When a free-standing (111) slab of polar orthorhombic (Pca21) HfO2 with 5 cation layers (polar axis c, with 1 × (O added as a peroxide) on each face per 45 Å² cell) is calculated with r2SCAN+rVV10 (remark: the same calculation in HSE06 missed its lab check; the k-mesh can miss a band edge), the depth of the bulk valence band maximum below the vacuum level of the positive polar face is 6.43 eV and the IE from the bulk valence band edge (P⁻ face) is 8.94 eV. When a free-standing (010) film of 2 cation layers cut from polar orthorhombic (Pca21) ZrO2 (polar axis c, in-plane lattice relaxed, with areas as cut, bare) is calculated with r2SCAN+rVV10 (remark: not checked against measurements; the film left that phase as it relaxed, and what it became depends on the search; the k-mesh can miss a band edge), the ionization energy averaged over both surfaces is 8.59 eV, the average electron affinity (EA) of the top and bottom surfaces is 3.51 eV and the theoretical bandgap energy (counting any surface states) is 5.08 eV. When a free-standing (111) slab of polar orthorhombic (Pca21) Hf0.5Zr0.5O2 with 5 cation layers (polar axis c, Hf and Zr in alternate planes, with 1 H2O taken up on each face and 1 × (H⁺ taken off on the positive face and H⁺ added on the negative face) per 45 Å² cell) is calculated with one-shot HSE06 on r2SCAN+rVV10 orbitals and geometries (remark: not checked against measurements; sensitive to the arrangement of H; the k-mesh can miss a band edge), the ionisation energy of the positively polarised face is 7.35 eV, the IE of the P⁻ face is 6.66 eV, the electron affinity E_vac − EC on the side with positive bound polarization charge is 1.99 eV, the EA (negative polar face) is 1.31 eV and the theoretical bandgap energy (counting any surface states) is 5.35 eV. We ran one-shot HSE06 on r2SCAN+rVV10 orbitals and geometries on a suspended 8-cation-layer-thick TiO2 membrane cut parallel to the (100) plane of anatase (I41/amd) (2×1 cell, with 7 HF taken up on each face per 72 Å² cell) (remark: not checked against measurements; some molecules are loosely bound and turn easily; sensitive to the arrangement of H; the k-mesh can miss a band edge) and found that its ionization energy averaged over both surfaces is 9.17 eV.